| compound | functional | newly formed Ti–Cl bond distance in product 1 [angstrom] | Mayer bond order of the first product's new titanium–chlorine bond | partial atomic charge (Hirshfeld) on Ti in product 1 [e] | H-C distance (new bond, second product) [angstrom] | Mayer bond order between the newly bonded H and C atoms in the second product |
|---|---|---|---|---|---|---|
| the gas-phase protolysis TiCpCl3 + HCl → TiCl4 + CpH | ωB97X-D3(BJ) | 2.16 | 1.20 | 0.42 | 1.11 | 0.92 |